DFT results

Ti-N scission by HBr at an oxidized Ti nitride surface (aqueous, cluster model Ti(OH)3-NHTi(OH)3) (3 further explicit waters, etchant at 1 mol/L, its parts already together, a path on which the metal first binds the new group) was studied in r2SCAN-D4/SMD//B3LYP-D4 (remark: this method missed its lab check; includes the metal's uptake of water; the metal may hold too few waters; forms with a further bridge, which can be much lower, were left out), where its reactant-complex free energy at 25 °C, referenced to the free reactants equals -49.9 kJ/mol, its Gibbs free energy of the intermediate (bond intact, new non-water ligand on the metal) relative to the separated reactants at 25 °C equals -33.4 kJ/mol, its free energy of the second transition state (Ti–N bond breaking) relative to the isolated reactants at 25 °C equals -11.8 kJ/mol and its G(product complex) − G(separated reactants) at 25 °C equals -71.3 kJ/mol.
the aqueous oxidation of the Si-C bond of Si(OH)3-CH3 (a cluster model of a low-k organosilicate) by HO2⁻ (3 further explicit waters, etchant at 1 mol/L, multistep oxidation) was studied in ωB97M-V/SMD//B3LYP-D4 (remark: this method missed its lab check), where its reactant-complex free energy at 25 °C, referenced to the free reactants equals -8.4 kJ/mol, its ΔG of TS1 for Si-O bond formation at 25 °C with respect to the separate reactants equals 30.9 kJ/mol, its free energy ΔG of the reaction intermediate referenced to infinitely separated reactants (adduct, 25 °C) equals 26.9 kJ/mol and its G(product complex) − G(separated reactants) at 25 °C equals -332.8 kJ/mol.
the breaking of the Ti-O bond in a cluster model of TiO2, TiF3-OTi(OH)3, on reaction with F⁻ in the aqueous phase (3 further explicit waters, etchant at 1 mol/L, a path on which the metal first binds the new group) was studied in ωB97M-V/SMD//B3LYP-D4 (remark: this method missed its lab check; includes the metal's uptake of water; the metal may hold too few waters; forms with a further bridge, which can be much lower, were left out), where its reactant-complex free energy at 25 °C, referenced to the free reactants equals -28.3 kJ/mol, its Gibbs free energy of the first transition state (Ti-F bond formation and H transfer) relative to the separated reactants at 25 °C equals 0.6 kJ/mol, its ΔG of the first intermediate (bond unbroken, new non-aqua ligand on the metal) vs. separated reactants at 25 °C equals -65.2 kJ/mol, its G(TS2, 3 H transfers) − G(separated reactants) at 25 °C equals -14.1 kJ/mol, its G(INT2) − G(separated reactants) at 25 °C (bond intact, new non-aqua ligand on the metal) equals -46.7 kJ/mol and its G(TS3, Ti-O breaking) − ΣG(isolated reactants) at 25 °C equals -21.0 kJ/mol.
the aqueous cleavage of the Ge-O bond of GeH(GeH3)2-OH (a cluster model of germanium) by HF2⁻ (3 further explicit waters, etchant at 1 mol/L, associative path) was studied in LC-ωPBE-D3(BJ)/SMD//B3LYP-D4 (remark: this method missed its lab check), where its reactant-complex free energy at 25 °C, referenced to the free reactants equals 22.4 kJ/mol, its free energy of activation from the separated reactants to the first transition state at 25 °C (Ge–F bond formation with 2 hydrogen transfers) equals 44.8 kJ/mol, its G_rel of the 1st intermediate (adduct, T = 25 °C, referenced to separated reactants) equals 41.3 kJ/mol, its G(TS2, 2 H transfers) − G(separated reactants) at 25 °C equals 50.5 kJ/mol, its Gibbs energy ΔG of the 2nd intermediate (addition complex) relative to the infinitely separated reactants at 25 °C equals 27.8 kJ/mol and its G(product complex) − G(separated reactants) at 25 °C equals 16.3 kJ/mol.
Within LC-ωPBE-D3(BJ)/SMD//B3LYP-D4, the aqueous cleavage of the Ge-Sn bond of Ge(OH)3-SnH3 (a cluster model of GeSn) by OH⁻ (3 further explicit waters, etchant at 1 mol/L, associative path) (remark: this method missed its lab check) is found to have a reactant-complex free energy at 25 °C, referenced to the free reactants of 14.3 kJ/mol, a ΔG of TS1 for Ge-O bond formation at 25 °C with respect to the separate reactants of 38.9 kJ/mol, a G_rel of the 1st intermediate (adduct, T = 25 °C, referenced to separated reactants) of 24.0 kJ/mol, a free energy of the second transition state (Ge–Sn bond breaking) relative to the isolated reactants at 25 °C of 67.4 kJ/mol, a Gibbs free energy of the second intermediate (bond cleaved, new group on the central atom) relative to the separated reactants at 25 °C of 53.8 kJ/mol and a free energy of the third activated complex (H transfer) relative to the sum of the individual reactant free energies at 25 °C of 82.9 kJ/mol.
Within r2SCAN-D4/SMD//B3LYP-D4, the aqueous cleavage of the Si-O bond of Si(OSiH3)2(CH3)-OSiH3 (a cluster model of a low-k organosilicate) by HO2⁻ (keeping its O-O bond) (3 further explicit waters, etchant at 1 mol/L, associative path) (remark: this method missed its lab check) is found to have a reactant-complex free energy at 25 °C, referenced to the free reactants of 24.9 kJ/mol, a ΔG of TS1 for Si-O bond formation at 25 °C with respect to the separate reactants of 44.1 kJ/mol, a free energy ΔG of the reaction intermediate referenced to infinitely separated reactants (adduct, 25 °C) of 20.3 kJ/mol, a free energy of the second transition state (Si–O bond breaking) relative to the isolated reactants at 25 °C of 54.1 kJ/mol and a G(product complex) − G(separated reactants) at 25 °C of 13.0 kJ/mol.
the nucleophilic cleavage by F⁻ of the Si–N bond in the SiF3-NHSiH3 cluster model of Si3N4 in aqueous media (1 further explicit water, etchant at 1 mol/L, associative path) was studied in DLPNO-CCSD(T)/CBS//B3LYP-D4 plus ωB97M-V/SMD solvation (remark: this method missed its lab check; with so few waters the separated reactants lie too high, so the etchant seems too reactive), where its reactant-complex free energy at 25 °C, referenced to the free reactants equals 1.8 kJ/mol, its ΔG of TS1 for Si-F bond formation at 25 °C with respect to the separate reactants equals 7.9 kJ/mol, its G_rel of the 1st intermediate (adduct, T = 25 °C, referenced to separated reactants) equals -76.7 kJ/mol, its ΔG(TS2, Si–O formation + H transfer) vs. separated reactants at 25 °C equals 2.3 kJ/mol, its Gibbs energy ΔG of the 2nd intermediate (addition complex) relative to the infinitely separated reactants at 25 °C equals -81.1 kJ/mol and its G(TS3, Si-N breaking) − ΣG(isolated reactants) at 25 °C equals -67.8 kJ/mol.
Within LC-ωPBE-D3(BJ)/SMD//B3LYP-D4, the scission by aqueous OH⁻ of the Zr–N bond in a Zr(OH)3-NH2 cluster modeling the oxidized surface of zirconium nitride (3 further explicit waters, etchant at 1 mol/L, hydrolysis) (remark: this method missed its lab check; includes the metal's uptake of water; the metal may hold too few waters) is found to have a reactant-complex free energy at 25 °C, referenced to the free reactants of -119.8 kJ/mol, a ΔG‡ (Zr–N cleavage, 25 °C, vs. separated reactants) of -77.8 kJ/mol and a G(product complex) − G(separated reactants) at 25 °C of -106.3 kJ/mol.
Within LC-ωPBE-D3(BJ)/SMD//B3LYP-D4, aqueous Ge-H hydrolysis of the SiGe model cluster GeH(SiH3)(OH)-H by H2O (3 further explicit waters, in pure water, direct path with no adduct) (remark: this method missed its lab check) is found to have a reactant-complex free energy at 25 °C, referenced to the free reactants of 16.6 kJ/mol, an activation free energy ΔG‡ for Ge–H scission with Ge–O bond formation and 3 H transfers at 25 °C (referenced to infinitely separated reactants) of 162.6 kJ/mol and a G(product complex) − G(separated reactants) at 25 °C of -1.2 kJ/mol.
the aqueous cleavage of the Si-Si bond of SiH(OH)-SiH2 in the ring SiH(OH)(SiH2)4 (a cluster model of amorphous silicon) by F⁻ (3 further explicit waters, etchant at 1 mol/L, associative path) was studied in r2SCAN-D4/SMD//B3LYP-D4 (remark: this method missed its lab check), where its reactant-complex free energy at 25 °C, referenced to the free reactants equals 17.5 kJ/mol, its ΔG of TS1 for Si-F bond formation at 25 °C with respect to the separate reactants equals 30.9 kJ/mol, its G_rel of the 1st intermediate (adduct, T = 25 °C, referenced to separated reactants) equals 30.2 kJ/mol, its ΔG(TS2, Si–Si cleavage) vs. separated reactants at 25 °C equals 38.2 kJ/mol, its Gibbs free energy of the second intermediate (bond cleaved, new group on the central atom) relative to the separated reactants at 25 °C equals 26.1 kJ/mol and its free energy of the third activated complex (H transfer) relative to the sum of the individual reactant free energies at 25 °C equals 18.5 kJ/mol.
F⁻ attack on Si(SiH3)F2–H (molecular model of silicon) in water with rupture of the Si–H bond (3 further explicit waters, etchant at 1 mol/L, associative path) was studied in DLPNO-CCSD(T)/CBS//B3LYP-D4 plus ωB97M-V/SMD solvation (remark: this method missed its lab check), where its reactant-complex free energy at 25 °C, referenced to the free reactants equals 44.6 kJ/mol, its Gibbs energy of the first transition state relative to the separated reactants (Si-F forms and Si-O forms, 25 °C) equals 91.1 kJ/mol, its free energy ΔG of the reaction intermediate referenced to infinitely separated reactants (adduct, 25 °C) equals 24.8 kJ/mol, its TS2 free energy referenced to the infinitely separated reactants (Si–H bond rupture and 3-fold H transfer, 25 °C) equals 90.7 kJ/mol and its G(product complex) − G(separated reactants) at 25 °C equals -101.8 kJ/mol.
Within ωB97M-V/C-PCM//B3LYP-D4, aqueous silicon–hydrogen bond oxidation in the SiH(SiH3)2–H cluster model of Si with H2O2 as the oxidizer (3 further explicit waters, etchant at 1 mol/L, multistep oxidation) (remark: this method missed its lab check) is found to have a reactant-complex free energy at 25 °C, referenced to the free reactants of 36.2 kJ/mol, a free energy ΔG of the reaction intermediate referenced to infinitely separated reactants (adduct, 25 °C) of 118.3 kJ/mol, a Gibbs free energy change from the free reactants to the second transition state (H–O bond forms as the Si–H and O–O bonds break) at 25 °C of 148.9 kJ/mol and a G(product complex) − G(separated reactants) at 25 °C of -382.5 kJ/mol.
the wet-etch step in which NH3 in water breaks the Si-O bond of the SiO2 cluster model Si(OSiH3)2(OH)-OSiH3 (3 further explicit waters, etchant at 1 mol/L, associative path) was studied in r2SCAN-D4/SMD//B3LYP-D4 (remark: this method missed its lab check), where its reactant-complex free energy at 25 °C, referenced to the free reactants equals 0.7 kJ/mol, its ΔG of TS1 for Si-N bond formation at 25 °C with respect to the separate reactants equals 57.6 kJ/mol, its G_rel of the 1st intermediate (adduct, T = 25 °C, referenced to separated reactants) equals 43.0 kJ/mol, its ΔG_TS2 relative to the free reactants (Si-O bond forming, T = 25 °C) equals 82.6 kJ/mol, its Gibbs energy ΔG of the 2nd intermediate (addition complex) relative to the infinitely separated reactants at 25 °C equals 75.9 kJ/mol and its free energy of the third transition state (2 hydrogen transfers) relative to the isolated reactants at 25 °C equals 100.9 kJ/mol.
the aqueous oxidation of the Ge-Si bond of Ge(OH)2F-SiH3 (a cluster model of SiGe) by HO2⁻ (3 further explicit waters, etchant at 1 mol/L, multistep oxidation) was studied in r2SCAN-D4/SMD//B3LYP-D4 (remark: this method missed its lab check), where its reactant-complex free energy at 25 °C, referenced to the free reactants equals -15.5 kJ/mol, its G_rel of the 1st intermediate (adduct, T = 25 °C, referenced to separated reactants) equals -31.6 kJ/mol, its Gibbs energy of the second transition state relative to the separated reactants (Si-O forms and Ge-O breaks, 25 °C) equals 3.3 kJ/mol, its Gibbs energy of the second intermediate relative to the separated reactants (with the bond whole, 25 °C) equals -10.5 kJ/mol, its G(TS3, Ge-Si breaking) − ΣG(isolated reactants) at 25 °C equals -8.3 kJ/mol and its Gibbs energy of the third intermediate relative to the separated reactants (with the bond broken and nothing in its place, 25 °C) equals -70.7 kJ/mol.
the aqueous cleavage of the Si-O bond of Si(OSiH3)2(OH)-OSiH3 (a cluster model of SiO2) by water (helped by NH4⁺) (3 further explicit waters, etchant at 1 mol/L, associative path) was studied in PBE0-D3(BJ)/SMD//B3LYP-D4 (remark: this method missed its lab check), where its reactant-complex free energy at 25 °C, referenced to the free reactants equals 21.0 kJ/mol, its G_rel of the 1st intermediate (adduct, T = 25 °C, referenced to separated reactants) equals 84.9 kJ/mol, its Gibbs energy ΔG of the 2nd intermediate (addition complex) relative to the infinitely separated reactants at 25 °C equals 80.4 kJ/mol and its G(product complex) − G(separated reactants) at 25 °C equals 27.8 kJ/mol.
Si-C bond breaking by acid hydrolysis (H3O⁺, aqueous) in the SiF3-CH3 cluster model of a low-dielectric-constant organosilicate (6 further explicit waters, etchant at 1 mol/L, associative path) was studied in r2SCAN-D4/SMD//B3LYP-D4 (remark: this method missed its lab check; probably too high, as the hydronium must stay beside the bond), where its reactant-complex free energy at 25 °C, referenced to the free reactants equals 27.0 kJ/mol, its Gibbs free energy of the first transition state (Si-O bond formation and H transfer) relative to the separated reactants at 25 °C equals 48.5 kJ/mol, its free energy ΔG of the reaction intermediate referenced to infinitely separated reactants (adduct, 25 °C) equals 45.1 kJ/mol, its ΔG of TS2 vs. separated reactants (Si–C cleavage + H transfer, 25 °C) equals 138.2 kJ/mol and its G(product complex) − G(separated reactants) at 25 °C equals -61.9 kJ/mol.
Within DLPNO-CCSD(T)/CBS//B3LYP-D4 plus ωB97M-V/SMD solvation, Si-Si scission by H2O(l) (Si model cluster: SiH(SiH3)F-SiH3) (3 further explicit waters, in pure water, associative path) (remark: this method missed its lab check) is found to have a reactant-complex free energy at 25 °C, referenced to the free reactants of 22.0 kJ/mol, a free energy ΔG of the reaction intermediate referenced to infinitely separated reactants (adduct, 25 °C) of 89.7 kJ/mol, a G(TS2) − G(separated reactants) for Si–Si breaking with 2 H transfers at 25 °C of 108.4 kJ/mol and a G(product complex) − G(separated reactants) at 25 °C of -77.5 kJ/mol.
Within ωB97M-V/C-PCM//B3LYP-D4, Si–O scission (cluster: Si(CH3)(OH)2-OSiH3, model for: low-k OSG, etchant: HCl, solvent: water) (3 further explicit waters, etchant at 1 mol/L, its parts already together, associative path) (remark: this method missed its lab check) is found to have a reactant-complex free energy at 25 °C, referenced to the free reactants of 12.1 kJ/mol, a free energy of activation from the separated reactants to the first transition state at 25 °C (Si–Cl bond formation with 2 hydrogen transfers) of 81.4 kJ/mol, a free energy ΔG of the reaction intermediate referenced to infinitely separated reactants (adduct, 25 °C) of 79.7 kJ/mol and a G(product complex) − G(separated reactants) at 25 °C of 49.2 kJ/mol.
water attack facilitated by HF(aq) on the SiN_x model cluster Si(NHSiH3)3-NH2 with rupture of the Si–N bond (3 further explicit waters, etchant at 1 mol/L, associative path) was studied in ωB97M-V/SMD//B3LYP-D4 (remark: this method missed its lab check), where its reactant-complex free energy at 25 °C, referenced to the free reactants equals -2.6 kJ/mol, its Gibbs free energy of the first transition state (Si-O bond formation and H transfer) relative to the separated reactants at 25 °C equals 39.0 kJ/mol, its free energy ΔG of the reaction intermediate referenced to infinitely separated reactants (adduct, 25 °C) equals 11.0 kJ/mol and its G(product complex) − G(separated reactants) at 25 °C equals -60.9 kJ/mol.
the aqueous oxidation of the Ge-H bond of Ge(SiH3)2F-H (a cluster model of SiGe) by H2O2 (3 further explicit waters, etchant at 1 mol/L, multistep oxidation) was studied in ωB97M-V/SMD//B3LYP-D4 (remark: this method missed its lab check), where its reactant-complex free energy at 25 °C, referenced to the free reactants equals 21.2 kJ/mol, its free energy of activation from the separated reactants to the first transition state at 25 °C (Ge–O bond formation with 2 hydrogen transfers) equals 68.9 kJ/mol, its free energy ΔG of the reaction intermediate referenced to infinitely separated reactants (adduct, 25 °C) equals 65.3 kJ/mol and its G(product complex) − G(separated reactants) at 25 °C equals -355.6 kJ/mol.
the oxidative attack of Cl2 on the Ge–Si bond of the Ge(SiH3)(OH)2–SiH3 cluster model of SiGe in water (3 further explicit waters, etchant at 1 mol/L, one-step oxidation) was studied in ωB97M-V/SMD//B3LYP-D4 (remark: this method missed its lab check), where its reactant-complex free energy at 25 °C, referenced to the free reactants equals 17.4 kJ/mol, its free-energy barrier from the separated reactants for formation of the Ge–Cl and Si–Cl bonds with cleavage of the Ge–Si and Cl–Cl bonds at 25 °C equals 81.1 kJ/mol and its G(product complex) − G(separated reactants) at 25 °C equals -356.8 kJ/mol.
the aqueous cleavage of the Si-N bond of Si(OH)3-NH2 (a cluster model of silicon nitride) by H3PO4 (4 further explicit waters, etchant at 1 mol/L, associative path) was studied in ωB97M-V/C-PCM//B3LYP-D4 (remark: this method missed its lab check), where its reactant-complex free energy at 25 °C, referenced to the free reactants equals -6.8 kJ/mol, its ΔG of TS1 for Si-O bond formation at 25 °C with respect to the separate reactants equals 1.6 kJ/mol, its free energy ΔG of the reaction intermediate referenced to infinitely separated reactants (adduct, 25 °C) equals -26.1 kJ/mol, its free energy of the second transition state (Si–N bond breaking) relative to the isolated reactants at 25 °C equals -13.6 kJ/mol and its G(product complex) − G(separated reactants) at 25 °C equals -69.1 kJ/mol.
Within r2SCAN-D4/SMD//B3LYP-D4, the aqueous cleavage of the Si-N bond of Si(NH2)3-NH2 (a cluster model of silicon nitride) by NH2OH (by its O) (3 further explicit waters, etchant at 1 mol/L, associative path) (remark: this method missed its lab check) is found to have a reactant-complex free energy at 25 °C, referenced to the free reactants of 6.4 kJ/mol, a ΔG of TS1 for Si-O bond formation at 25 °C with respect to the separate reactants of 51.7 kJ/mol, a free energy ΔG of the reaction intermediate referenced to infinitely separated reactants (adduct, 25 °C) of -8.2 kJ/mol, a free energy of the second transition state (Si–N bond breaking) relative to the isolated reactants at 25 °C of 0.3 kJ/mol and a G(product complex) − G(separated reactants) at 25 °C of -51.0 kJ/mol.
Within ωB97M-V/C-PCM//B3LYP-D4, the aqueous oxidation of the Si-Si bond of Si(SiH3)(PH2)(OH)-SiH3 (a cluster model of silicon with phosphorus) by peracetic acid (3 further explicit waters, etchant at 1 mol/L, multistep oxidation) (remark: this method missed its lab check) is found to have a reactant-complex free energy at 25 °C, referenced to the free reactants of 26.2 kJ/mol, a Gibbs free energy of the first transition state (Si-O bond formation and H transfer) relative to the separated reactants at 25 °C of 87.3 kJ/mol, a free energy ΔG of the reaction intermediate referenced to infinitely separated reactants (adduct, 25 °C) of 77.7 kJ/mol, a Gibbs free energy of TS2 (Si–O bond formation, Si–Si and O–O bond cleavage) relative to the separated reactants at 25 °C of 96.9 kJ/mol and a G(product complex) − G(separated reactants) at 25 °C of -506.1 kJ/mol.